Computed values

PBEsol ΔSCF on r2SCAN+rVV10 geometries predicts that a surface Hf atom (bonded to 4 O and 2 F; 3.4 Å below the surface's top heavy atom) of amorphous HfO2 with 6.7 F per nm² (remark: its lab check passed, but had no case like this; one small patch, and a learned potential made the glass; the surface is metastable, as it has a lower form; less sure for a transition metal in a compound) has a XPS chemical shift of Hf 4f7/2 from the substrate component of 0.83 eV.

r2SCAN ΔSCF on r2SCAN+rVV10 geometries predicts that a Hf atom (in Cl3H2HfO3Zr; bonded to 2 O and 3 Cl) of the adsorbed product of the step Zr-O-H* + HfCl4 → Zr-O-HfCl3* + HCl (earlier: ZrCl4 binds at O-H and loses Cl as HCl, then H2O replaces the grafted group's Cl with OH, releasing HCl (three times)) on α-cristobalite SiO2(101) with 4.9 single silanols per nm² (coverage 0.61 per nm²) (remark: not checked against measurements; the product may have lower forms; less sure for a transition metal in a compound) has a Hf 4f7/2 BE shift from Hf with 4 bonded Cl neighbors in HfCl4 vapor of -1.25 eV, an initial-state contribution to the Hf 4f7/2 core-level shift relative to Hf bonded to 4 Cl in gas-phase HfCl4 of -0.63 eV and a final-state relaxation contribution to the Hf 4f7/2 chemical shift from hafnium bonded to 4 chlorine atoms in the free HfCl4 molecule of -0.62 eV.